oxygen on W(110), after 30 L of O2 at 600 K was studied in kinetic Monte Carlo on BEEF-vdW (Quantum ESPRESSO, lattice side: 18, runs: 4), where its Θ(O) equals 0.79 ML.
Within kinetic Monte Carlo on BEEF-vdW (VASP), O/Ru(0001) after exposure to 1.5 L of O2 at 200 K is found to have a Θ(O) of 0.45 ML.
Within kinetic Monte Carlo on r²SCAN (our DFT code), oxygen on a monolayer of Pt on Ir(111), after 30 L of O2 at 400 K is found to have a Θ(O) of 0.00 ML.